DFT results

CsTlO2 [R-3m, #166], biaxial ε_∥ = -2.25%, (0001) plane; DFT-PBEsol; cell volume per atom: 17.5 Å^3/atom